Simulation summary

gas-phase reaction Ta(OMe)5 + H2 → TaH(OMe)4 + MeOH by transition-state theory on PBE0-D3(BJ) (remark: not checked against measurements; the saddle lies below the separated products) => log10 of the rate per molecule in s⁻¹ under 100 Pa of the co-reactant (200 °C) -7.6, log10 of the rate per molecule in s⁻¹ under 100 Pa of the co-reactant (300 °C) -5.7, log10 of the rate per molecule in s⁻¹ under 100 Pa of the co-reactant (400 °C) -4.4
gas-phase reaction Si(nPr)Cl3 + H2O → SiCl3(OH) + C3H8 by transition-state theory on ωB97M(2)//PBE0-D3(BJ) (remark: not checked against measurements; the barrier from the reactants' complex may be much higher) => log10 of the rate per molecule in s⁻¹ under 100 Pa of the co-reactant (200 °C) -19.8, log10 of the rate per molecule in s⁻¹ under 100 Pa of the co-reactant (300 °C) -16.0, log10 of the rate per molecule in s⁻¹ under 100 Pa of the co-reactant (400 °C) -13.3
the gas-phase reaction SiMe3(NC4H8) + NH3 → SiMe2(NH2)(NC4H8) + CH4, NC4H8: pyrrolidino by transition-state theory on PBE0-D3(BJ) (remark: not checked against measurements; the barrier from the reactants' complex may be much higher) => log10 of the rate per molecule in s⁻¹ under 100 Pa of the co-reactant (200 °C) -20.1, log10 of the rate per molecule in s⁻¹ under 100 Pa of the co-reactant (300 °C) -16.2, log10 of the rate per molecule in s⁻¹ under 100 Pa of the co-reactant (400 °C) -13.5
gas-phase reaction Mo(NtBu)2(NMe2)2 + H2 → Mo(NtBu)2H(NMe2) + HNMe2 by transition-state theory on ωB97M-V//PBE0-D3(BJ) (remark: not checked against measurements) => log10 of the rate per molecule in s⁻¹ under 100 Pa of the co-reactant (200 °C) -10.3, log10 of the rate per molecule in s⁻¹ under 100 Pa of the co-reactant (300 °C) -7.8, log10 of the rate per molecule in s⁻¹ under 100 Pa of the co-reactant (400 °C) -6.1
gas-phase reaction Sn(hmds)2 + HF → SnF(hmds) + SiMe3(NHSiMe3), hmds: bis(trimethylsilyl)amido by transition-state theory on r2SCAN-D4//PBE0-D3(BJ) (remark: not checked against measurements; the reactants first form a complex; the barrier from the reactants' complex may be much higher) => log10 of the rate per molecule in s⁻¹ under 100 Pa of the co-reactant (300 °C) 6.2, log10 of the rate per molecule in s⁻¹ under 100 Pa of the co-reactant (400 °C) 5.6
gas-phase reaction Ir(hfac)(CO)2 + H2 → IrH(CO)2 + Hhfac, hfac: hexafluoroacetylacetonato by transition-state theory on CCSD(T)//ωB97M-V (remark: not checked against measurements; the saddle lies below the separated products; oxidative addition wasn't searched) => log10 of the rate per molecule in s⁻¹ under 100 Pa of the co-reactant (200 °C) -9.9, log10 of the rate per molecule in s⁻¹ under 100 Pa of the co-reactant (300 °C) -6.2, log10 of the rate per molecule in s⁻¹ under 100 Pa of the co-reactant (400 °C) -4.3
gas-phase reaction GeMe4 + NH3 → GeMe3(NH2) + CH4 by transition-state theory on ωB97M-V//PBE0-D3(BJ) (remark: not checked against measurements; the barrier from the reactants' complex may be much higher) => log10 of the rate per molecule in s⁻¹ under 100 Pa of the co-reactant (200 °C) -22.2, log10 of the rate per molecule in s⁻¹ under 100 Pa of the co-reactant (300 °C) -17.7, log10 of the rate per molecule in s⁻¹ under 100 Pa of the co-reactant (400 °C) -14.6
gas-phase reaction Pd(dmap)2 + H2O → Pd(OH)(dmap) + Hdmap, dmap: 1-dimethylamino-2-propoxo by transition-state theory on PBE0-D3(BJ) (remark: not checked against measurements; the saddle lies below the separated products; the barrier from the reactants' complex may be much higher) => log10 of the rate per molecule in s⁻¹ under 100 Pa of the co-reactant (200 °C) -7.7, log10 of the rate per molecule in s⁻¹ under 100 Pa of the co-reactant (300 °C) -4.6, log10 of the rate per molecule in s⁻¹ under 100 Pa of the co-reactant (400 °C) -2.3
gas-phase reaction GeF4 + NH3 → GeF3(NH2) + HF by transition-state theory on r2SCAN-D4//PBE0-D3(BJ) (remark: not checked against measurements; the barrier from the reactants' complex may be much higher) => log10 of the rate per molecule in s⁻¹ under 100 Pa of the co-reactant (200 °C) -0.1, log10 of the rate per molecule in s⁻¹ under 100 Pa of the co-reactant (300 °C) 0.5, log10 of the rate per molecule in s⁻¹ under 100 Pa of the co-reactant (400 °C) 0.9
the gas-phase reaction MnCp2 + H2O → MnCp(OH) + CpH by transition-state theory on PBE0-D3(BJ) (remark: not checked against measurements; the saddle lies below the separated products; a ground state's spin is unsure; the barrier from the reactants' complex may be much higher) => log10 of the rate per molecule in s⁻¹ under 100 Pa of the co-reactant (200 °C) -0.8, log10 of the rate per molecule in s⁻¹ under 100 Pa of the co-reactant (300 °C) -0.3, log10 of the rate per molecule in s⁻¹ under 100 Pa of the co-reactant (400 °C) 0.1
the gas-phase reaction SnCl4 + HF → SnFCl3 + HCl by transition-state theory on r2SCAN-D4//PBE0-D3(BJ) (remark: not checked against measurements; the barrier from the reactants' complex may be much higher) => log10 of the rate per molecule in s⁻¹ under 100 Pa of the co-reactant (200 °C) -1.1, log10 of the rate per molecule in s⁻¹ under 100 Pa of the co-reactant (300 °C) -0.3, log10 of the rate per molecule in s⁻¹ under 100 Pa of the co-reactant (400 °C) 0.3
the gas-phase reaction SiH2(NEt2)2 + NH3 → SiH(NH2)(NEt2)2 + H2 by transition-state theory on r2SCAN-D4//PBE0-D3(BJ) (remark: not checked against measurements; the barrier from the reactants' complex may be much higher) => log10 of the rate per molecule in s⁻¹ under 100 Pa of the co-reactant (200 °C) -12.7, log10 of the rate per molecule in s⁻¹ under 100 Pa of the co-reactant (300 °C) -10.3, log10 of the rate per molecule in s⁻¹ under 100 Pa of the co-reactant (400 °C) -8.5
the gas-phase reaction Ge2H6 + NH3 → GeH3(NH2) + GeH4 by transition-state theory on r2SCAN-D4//PBE0-D3(BJ) (remark: not checked against measurements; the barrier from the reactants' complex may be much higher) => log10 of the rate per molecule in s⁻¹ under 100 Pa of the co-reactant (200 °C) -15.6, log10 of the rate per molecule in s⁻¹ under 100 Pa of the co-reactant (300 °C) -12.2, log10 of the rate per molecule in s⁻¹ under 100 Pa of the co-reactant (400 °C) -9.8
gas-phase reaction SbI3 + NH3 → SbI2(NH2) + HI by transition-state theory on ωB97M(2)//ωB97M-V (remark: not checked against measurements; the saddle lies below the separated products; the barrier from the reactants' complex may be much higher) => log10 of the rate per molecule in s⁻¹ under 100 Pa of the co-reactant (200 °C) -5.2, log10 of the rate per molecule in s⁻¹ under 100 Pa of the co-reactant (300 °C) -3.8, log10 of the rate per molecule in s⁻¹ under 100 Pa of the co-reactant (400 °C) -2.7
gas-phase reaction HfCp(NMe2)3 + HF → HfCpF(NMe2)2 + HNMe2 by transition-state theory on r2SCAN-D4//PBE0-D3(BJ) (remark: not checked against measurements; the reactants first form a complex; the barrier from the reactants' complex may be much higher; at the collision or kT/h limit) => log10 of the rate per molecule in s⁻¹ under 100 Pa of the co-reactant (200 °C) 6.9
gas-phase reaction SiPh(OMe)3 + NH3 → SiPh(NH2)(OMe)2 + MeOH by transition-state theory on PBE0-D3(BJ) (remark: not checked against measurements; the barrier from the reactants' complex may be much higher) => log10 of the rate per molecule in s⁻¹ under 100 Pa of the co-reactant (200 °C) -11.1, log10 of the rate per molecule in s⁻¹ under 100 Pa of the co-reactant (300 °C) -8.8, log10 of the rate per molecule in s⁻¹ under 100 Pa of the co-reactant (400 °C) -7.2